First-principles data

HSE06-D3(BJ)//r2SCAN+rVV10 with a ωB97M-V cluster correction gives the etch step (*O)SiCl3 + HCl(g) + H2O(g) → *OH + H2O(g) + SiCl4(g) (HCl breaking the last Si-O back bond, with H2O as the proton's relay; once the site has reacted with 2 HCl) on hydroxylated (101) face of α-cristobalite (SiO2) bearing 4.9 Q³ silanols per nm² (1.63 nm² surface cell) (remark: r2SCAN+rVV10 missed its lab check on barriers; a higher saddle may lie on the way; the saddle covers only a later part of the step; the saddle covers only part of the step) a transition-state energy (relative to the separated reactants) of 0.82 eV and a reverse barrier (from the adsorbed products) of 1.29 eV. PBE0-D3(BJ) on r2SCAN+rVV10 geometries predicts that the reaction Sn-O + H2 → Sn-H + H-O of one molecule with one Sn-O bond in amorphous ZnSnO3 network (averaged over 2 representative bonds) (remark: barely checked against measurements; a learned potential made the glass; probably about 0.2 eV too low, to judge by coupled cluster on molecules; the search is unsure in glasses with a metal; reducing the cations instead may be far more favourable; many such bonds gave no path; the molecule may have easier ways to react; at some sites the attacked bond doesn't fully break) has a transition-state energy (relative to the free gas and the empty glass) of 1.84 eV. r2SCAN on r2SCAN+rVV10 geometries predicts that the reaction Si-Si + H2 → Si-H + H-Si of one molecule with one Si-Si bond in hydrogenated silicon-rich silicon nitride (SRN, a-SiN:H, H atomic fraction 13%) represented by Si52N56H16 (one 2.6 Å bond screened for low saddle-point energy, nearest neighbours 2 N plus 2 Si for the attacked Si and 1 N plus 3 Si for the leaving Si, whose remaining bonds lie 109°, 112° and 126° from this one) (remark: barely checked against measurements; the glass is a bond-switching model; other bonds change too; probably about 0.2 eV too low, to judge by coupled cluster on molecules) has a transition-state energy (relative to the free gas and the empty glass) of 1.44 eV and an activation barrier (from the molecule's lowest state beside the bond) of 1.45 eV. rev-vdW-DF2 on r2SCAN+rVV10 geometries gives the reaction Si-O + HBr → Si-Br + H-O of one molecule with one Si-O bond in amorphous SiOCN with 11% H (modelled as Si40O40N18C10H14) (at one 1.62 Å bond picked as typical, with the attacked Si bonded to 3 O and 1 N, and the leaving O to 2 Si at an angle of 120° to the bond) (remark: barely checked against measurements; the glass is a bond-switching model; probably about 0.2 eV too low, to judge by coupled cluster on molecules; the highest of 2 saddles; the attacked bond doesn't fully break; the search may have missed a lower form) a transition-state energy (relative to the free gas and the empty glass) of 2.45 eV and an activation barrier (from the molecule's lowest state beside the bond) of 2.89 eV. r2SCAN on r2SCAN+rVV10 geometries predicts that the reaction Si-O + HBr → Si-Br + H-O of one molecule with one Si-O bond in amorphous Si36F8O68 representing fluorosilicate glass (SiOF) with 7 at.% F (cleavage of one 1.62 Å bond selected for a low-lying TS, attacked Si coordinated to 1 F and 3 O, departing O to 2 Si, bond angle 133° at that O) (remark: barely checked against measurements; the glass is a bond-switching model; probably about 0.2 eV too low, to judge by coupled cluster on molecules) has a transition-state energy (relative to the free gas and the empty glass) of 1.27 eV and an activation barrier (from the molecule's lowest state beside the bond) of 1.34 eV. r2SCAN+rVV10 gives the reaction Si-O + HF → Si-F + H-O of one molecule with one Si-O bond in amorphous Na2Si2O5 network (attack on Si bonded to 4 O, cleaving one typical 1.64 Å bond to O that bridges 2 Si at 130°) (remark: barely checked against measurements; a learned potential made the glass; other bonds change too; probably about 0.2 eV too low, to judge by coupled cluster on molecules; the search is unsure in glasses with a metal; the highest of 2 saddles) a transition-state energy (relative to the free gas and the empty glass) of 0.68 eV. r2SCAN on r2SCAN+rVV10 geometries predicts that the reaction P=O + HCl → P(Cl)-OH of one molecule with one P=O bond in BPSG oxide with atomic ratios B/Si = 3/14 and P/Si = 2/14 (simulation cell Si28B6P4O75) (averaged over 2 representative bonds) (remark: barely checked against measurements; the glass is a bond-switching model; probably about 0.2 eV too low, to judge by coupled cluster on molecules; many such bonds gave no path; the molecule may have easier ways to react; at some sites it includes a lasting rearrangement of the glass) has a transition-state energy (relative to the free gas and the empty glass) of 1.13 eV. rev-vdW-DF2 on r2SCAN+rVV10 geometries predicts that the reaction Al-O + HCl → Al-Cl + H-O of one molecule with one Al-O bond in amorphous Al3O3N (at one 1.76 Å bond picked as typical, with the attacked Al bonded to 2 O and 2 N, and the leaving O to 3 Al at angles of 93° and 137° to the bond) (remark: barely checked against measurements; a learned potential made the glass; other bonds change too; probably about 0.2 eV too low, to judge by coupled cluster on molecules; the search is unsure in glasses with a metal; the attacked bond doesn't fully break) has a transition-state energy (relative to the free gas and the empty glass) of 3.66 eV and an activation barrier (from the molecule's lowest state beside the bond) of 0.10 eV. r2SCAN on r2SCAN+rVV10 geometries gives the reaction Zn-O + NH3 → Zn-NH2 + H-O of one molecule with one Zn-O bond in amorphous InGaZnO4 network (averaged over 2 representative bonds) (remark: barely checked against measurements; a learned potential made the glass; probably about 0.2 eV too low, to judge by coupled cluster on molecules; the search is unsure in glasses with a metal; the molecule may have easier ways to react; at some sites the attacked bond doesn't fully break) a transition-state energy (relative to the free gas and the empty glass) of 2.21 eV. HSE06-D3(BJ)//r2SCAN+rVV10 predicts that the etch step (*Ge)2(*GeH)Ge(OH) + HBr(g) → (*Ge)2GeBr(OH) + *GeH2 (HBr breaking the Ge-Ge dimer bond) on Ge(100)-(2×1), with one OH and one H on each dimer, and every OH on the same side of the row (at the Ge that starts bonded to O at 1.80, Ge at 2.44, Ge at 2.45 and Ge at 2.51 Å, whose 2.51 Å bond breaks, 1.28 nm² cell) (remark: r2SCAN+rVV10 missed its lab check on barriers; a higher saddle may lie on the way) has a transition-state energy (relative to the separated reactants) of 0.75 eV and a reverse barrier of 1.61 eV. rev-vdW-DF2 on r2SCAN+rVV10 geometries gives the reaction La-O + H2 → La-H + H-O of one molecule with one La-O bond in amorphous La2Si2O7 network (single representative site, r(La–O) = 2.43 Å, 8 O on the attacked La, 1 Si + 2 La on the leaving O, angles to the bond 108°/157°) (remark: barely checked against measurements; a learned potential made the glass; other bonds change too; probably about 0.2 eV too low, to judge by coupled cluster on molecules; the search is unsure in glasses with a metal; the attacked bond doesn't fully break) a transition-state energy (relative to the free gas and the empty glass) of 1.83 eV. rev-vdW-DF2 on r2SCAN+rVV10 geometries predicts that the reaction Al-O + HCl → Al-Cl + H-O of one molecule with one Al-O bond in amorphous Al2SiO5 network (for one 1.92 Å Al–O bond chosen for its low-energy transition state, attacked Al coordinated by 5 O, leaving O by 3 Al, Al–O–Al angles 124° and 127° to that bond) (remark: barely checked against measurements; a learned potential made the glass; probably about 0.2 eV too low, to judge by coupled cluster on molecules; the search is unsure in glasses with a metal) has a transition-state energy (relative to the free gas and the empty glass) of -0.20 eV and an activation barrier (from the molecule's lowest state beside the bond) of 0.37 eV.